First-principles data

With HSE06 + transition-state theory with a kT/h prefactor, we obtain for silicon dangling bond backed by one germanium, one oxygen and one silicon atom near the interface of HfO$_{2}$/SiO$_{2}$ on Si$_{0.5}$Ge$_{0.5}$(001) strained to the silicon lattice (0.4 Å into the Si0.5Ge0.5 from interface 4, the lower (001) face of Si0.5Ge0.5 against SiO2, total charge 0, reaction: among the atoms of Si• + HF, a step that breaks Hf-F and forms Si-F) (remark: one path at one site in one model; a more direct path may be much lower; the reactants have a lower arrangement; not checked against measurements) a common logarithm of the forward rate per second at 125 °C of -7.2 and a common logarithm of the forward rate per second at 400 °C of 1.2.
With PBEsol, we obtain for interstitial Be (Be$_\text{i}$) diffusion in CaF$_{2}$ [Fm-3m] (path: the lowest for long-range travel, charge +2) (remark: not checked against measurements) an E$_{mig}$ of 0.89 eV.
With RPBE on r2SCAN geometries, we obtain for Mg_Zr substitutional defect in amorphous ZrB$_{2}$ (mean over sites) (remark: not checked against measurements; a learned potential made the glass) a site-substitution energy against elemental bulk Mg and Zr of 1.82 eV.
Calculations on the reaction Ni(tmeda)Cl2* → Ni(CH3N(CH3)CH2CHN(CH3)CH3)Cl2* + H* on Al/Ni-terminated NiAl(110) precovered with 5.5 C2H5 per nm² (1.64 nm² cell, tmeda: tetramethylethylenediamine) with harmonic transition-state theory on RPBE//rev-vdW-DF2 (remark: the layer has a lower arrangement that the search missed; the layer rearranges into a higher form than its reference, and a lower one may exist; the search may have missed a lower arrangement of the layer; the barrier may be too low, as DFT didn't follow the whole path; only an estimate, as no saddle converged; may be too fast, as any rise to the separated fragments isn't counted; may be bound too weakly, as this method favours another spin; the reactant is unbound in this method, so this means little) yield a base-10 logarithm of the forward reaction rate constant in s⁻¹ at 200 °C of -11.5, a base-10 logarithm of the forward reaction rate constant in s⁻¹ at 300 °C of -6.9 and a base-10 logarithm of the forward reaction rate constant in s⁻¹ at 400 °C of -3.7.
Calculations on a dangling bond on an N atom bonded to two Si atoms close to the interface of nitrided SiO$_{2}$ with Si(110) (0.3 Å into the amorphous SiO2 from interface 2, total charge 0, reaction: N-H → bare N + H on a nearby anion) with HSE06 (remark: one path at one site in one model; not checked against measurements) yield a forward energy barrier of 2.33 eV.
With HSE06, we obtain for substitutional Ag on the Si site in β-Si$_{3}$N$_{4}$ (charge 0, spin 3/2, about Cs symmetry, nucleus: N with 2 Si at 1.67 to 1.68 Å and 1 Ag at 2.01 Å, 3.35 Å from the atom with the most spin, mean of 2 alike) a N$_{p}$↑ − N$_{p}$↓ in the atom's PAW sphere of 0.209 electrons.
Calculations on a Ga atom (with a share of the trapped electrons; neighbours O at 1.85, 1.90, 1.98 and 2.34 Å; nearest metal Ga at 2.39 Å; 4.15 Å from the defect) at interstitial H (charge -1; as a hydroxyl; nearest metals Ga at 2.4 Å, Zn at 2.5 Å, Zn at 2.5 Å, Ga at 2.6 Å and Ga at 2.7 Å) in Ga-Zn-O in the amorphous phase (Ga:Zn at. ratio 5:1) with r2SCAN ΔSCF (remark: not checked against measurements; a learned potential made the glass; metals trap two of the electrons; includes a lasting rearrangement of the glass; without the cell's charged background, about 0.2 eV higher per unit of positive charge) yield a core-electron binding energy shift ΔCEBE of Ga 2p from the Ga mean in the defect-free film of -0.43 eV.
Calculations on a Ga atom (with a share of the trapped electrons; neighbours O at 1.85, 1.93 and 2.05 Å; nearest metal Zn at 2.54 Å; 1.77 Å from the defect) at an O vacancy holding one H (charge -1; as H on metal; the missing O was bonded to 2 Ga and 2 Zn; nearest metals Ga at 1.8 Å, Zn at 2.1 Å, Zn at 2.1 Å, Ga at 2.4 Å and Ga at 3.3 Å) in Ga-Zn-O in the amorphous phase (Ga:Zn at. ratio 2:1) with HSE06 on r2SCAN geometries (remark: such values missed their lab check; a learned potential made the glass; metals trap two of the electrons; includes a lasting rearrangement of the glass) yield a ⁷¹Ga quadrupole coupling constant (C_Q) of 30.0 MHz and an electric field gradient asymmetry parameter of 0.82.
With RPBE//r2SCAN+rVV10, we obtain for initially bare rutile SnO2(110), after replacing 7.0 O per nm² by 2 F each (1.29 nm² cell) (remark: a rebuilt layer, which a real surface needn't reach; sensitive to the slab's thickness) a vacuum level offset between the modified and unmodified surfaces (modified minus unmodified), referenced to the bulk-like region of the slab of 2.08 eV.
Calculations on the reaction Al-O + HBr → Al-Br + H-O of one molecule with one Al-O bond in amorphous phase of Al$_{3}$O$_{3}$N (at one 1.79 Å bond picked as typical, with the attacked Al bonded to 2 O and 2 N, and the leaving O to 3 Al at angles of 119° and 139° to the bond) with r2SCAN+rVV10 (remark: this method missed its lab check on reaction energies; a learned potential made the glass; other bonds change too; the search is unsure in glasses with a metal; the molecule falls apart with no barrier; includes a lasting rearrangement of the glass) yield a ΔG of reaction at 25 °C, 1 bar per gas of 4.45 eV, a ΔG of reaction at 400 °C, 1 bar per gas of 5.09 eV and a ΔG of reaction at 900 °C, 1 bar per gas of 5.92 eV.
With r2SCAN+rVV10, we obtain for acetic acid adsorbed on chlorinated α-Al2O3(0001), with 5.1 terminal Cl and 5.1 bridging OH per nm² (coverage 0.73 per nm², intact) (remark: not checked against measurements) an energy of adsorption, negative when adsorption is favorable of -1.17 eV.
With TASK on r2SCAN geometries, we obtain for C-doped GaAlAs$_{2}$ (P-4m2, 1.56% of As sites substituted, 3.4×10²⁰ cm⁻³) (ordered alloy, periodic array of neutral dopants, at the undoped r2SCAN lattice, no spin-orbit coupling) (remark: the same calculation in HSE06 missed its lab check) a rigid-band optical mass of the undoped host at the same hole density of 0.464 mₑ and an unscreened intraband plasma energy ħω_p of the dopant-free host with the Fermi level rigidly shifted to the same hole density of 1.01 eV.
Calculations on Si$_{2}$Cl$_{6}$(ads) → SiCl$_{2}$SiCl$_{3}$(ads) + Cl(ads) on Si-terminated tetragonal MoSi$_{2}$(112), CO-precovered at 8.1 nm⁻² (1.24 nm² cell) with r2SCAN+rVV10//rev-vdW-DF2 (remark: the same calculation in rev-vdW-DF2 missed its lab check on clean surfaces' barriers; the layer has a lower arrangement that the search missed; the surface itself rearranges; the layer rearranges into a lower form than its reference; may include a further rebuilding of the surface; only an estimate, as no saddle converged; the clean surface's value is doubtful; it binds differently on the clean surface) yield a change in apparent activation energy relative to the clean surface, both measured from the gas phase of 1.41 eV.
Calculations on a Ru atom (bonded to H and 6 C, and to 2 Si and Ni of the surface) of intact adsorbed Ru(EtCp)2 on pristine NiSi(010) in the Pnma setting with b as the smallest lattice parameter (coverage 0.44 per nm²) with r2SCAN ΔSCF on r2SCAN+rVV10 geometries (remark: not checked against measurements; the thin slab distorts; the surface is metastable, as it has a lower form; partly dissociated, with a bond stretched by over 18%; less sure for a transition metal in a compound) yield a core-level Ru 3d5/2 binding-energy shift (relative to Ru bonded to 10 C in gaseous Ru(EtCp)2, after adding the adsorbate-free surface's work function) of -0.71 eV, an initial-state part of the Ru 3d5/2 shift (relative to Ru bonded to 10 C in gaseous Ru(EtCp)2, after adding the adsorbate-free surface's work function) of 1.94 eV and a final-state (screening) part of the Ru 3d5/2 shift (relative to Ru bonded to 10 C in gaseous Ru(EtCp)2, after adding the adsorbate-free surface's work function) of -2.65 eV.
Calculations on an N vacancy with added H near the interface of Al2O3 on GaN(0001) (6.2 Å into the GaN from interface 2, the N face, (000-1), of GaN against Al2O3) with HISS (remark: one site in one model; shallow levels aren't counted; the passivant doesn't stay bonded at the defect) yield an equilibrium charge state with E$_{F}$ = E$_{VBM}$ of GaN of 2 e and a stable charge state at the CBM of GaN of 0.00 e.
Calculations on decohesion at a (111) layer of bismuth atoms substituting for copper in Cu [Fm-3m] (9.04 Bi per nm² or 1 per 2 primitive cells of the plane, neutral cell, cut between atomic planes 2.06 Å apart) with PBEsol on rescaled r2SCAN geometries (remark: not checked against measurements; the guests by themselves already part the crystal) yield an energy per unit cross-sectional area to cleave into two relaxed surfaces of 1.118 J/m².